Simulation summary

Compound & Space group & Case & Functional & Frequency below which heat is carried in 100 nm grains (50%) [cm-1] & Frequency below which heat is carried in 100 nm grains (90%) [cm-1] \\
\hline
Ca$_3$BO$_3$As & P6$_3$/mmc & for T = 300 K & DFT (r2SCAN) & 89 & 219 \\